Al6Re (space group Cmcm), 0.2 at.% excess Al
functional: PBEsol + transition-state theory with r²SCAN vibrations
remark: the same calculation in r2SCAN missed its lab check on diffusion in compounds; a lower path may exist; may depend on the cell's size
Ea of Re net-transport diffusivity (not tracer) at 300 °C, ∥ c: 3.82 eV
log₁₀(Dc / cm² s⁻¹) for net Re transport at 100 °C (non-tracer): -54.2
log₁₀(Dc / cm² s⁻¹) for net Re transport at 300 °C (non-tracer): -36.2
log₁₀(Dc / cm² s⁻¹) for net Re transport at 400 °C (non-tracer): -31.2